DFT results

Formula & System & Functional & Remark & Ionisation energy [eV] \\
\hline
molybdenum ditelluride & two-dimensional crystal, double layer, interlayer rotation 180°, Te–Te eclipsed across the interface & PBE+D3(BJ) & - & 4.84 \\
InGaSeTe & two-dimensional crystal & DFT (LDA) & doubtful & 5.12 \\
PtS2 & sheet, two layers, parallel, S over a deeper S & PBE+D3(BJ) & - & 5.51 \\
lead chloride & two-dimensional crystal, bilayer, parallel stacking, Cl over Cl & rev-vdW-DF2 & - & 7.54 \\